According to r²SCAN, Cu2LaMg4 (Cmmm, No. 65) has a mean atoms-in-molecules (AIM) basin volume for La of 24.8 Å³, a mean atoms-in-molecules (AIM) basin volume for Mg of 14.1 Å³ and a mean atoms-in-molecules (AIM) basin volume for Cu of 35.0 Å³.
According to r²SCAN, InMg2Pd8 (C2/m, No. 12) has an average volume per atom of 15.6 Å3/atom.